crystal; case; theory; remark; result
hydroxylated (1̄11) surface of monoclinic ZrO₂ with 4.5 bridging OH groups per nm²; "surface O atom (bonded to H and Zr; 0.4 Å above the adsorbate-free surface's top heavy atom) beside intact adsorbed SiMe3(OMe), coverage 0.75 per nm²"; r2SCAN on r2SCAN+rVV10 geometries; a bond of the surface opens; "Bader charge of O (ground state) -1.26 e; Bader charge of O (with the core hole, counting its charge) -0.79 e"
bare monoclinic HfO2(-111); "O atom (in ClOS; bonded to S, and to Hf of the surface) of reacted SOCl2 (split into ClOS (on Hf and O) and Cl (on Hf)), coverage 0.76 per nm²"; r2SCAN on r2SCAN+rVV10 geometries; other products may be lower; "Bader charge of O (ground state) -1.25 e; Bader charge of O (with the core hole, counting its charge) -0.76 e; adsorbate's gain of Bader electrons with the core hole (which overstates the charge transfer) 0.32"
α-cristobalite SiO2(101) with 4.9 single silanols per nm²; "surface O atom (bonded to H and Si, and to Al of the adsorbate; donating an H bond to O; level with the adsorbate-free surface's top heavy atom) beside the adsorbed product of the step O-AlMeCl* + O3 → O-AlCl(CH2-OOOH)* (earlier: AlMe2Cl monomer binds at O-H and loses Me as CH4), coverage 0.61 per nm²"; r2SCAN on r2SCAN+rVV10 geometries; the product may have lower forms; "Bader charge of O (ground state) -1.58 e; Bader charge of O (with the core hole, counting its charge) -0.91 e"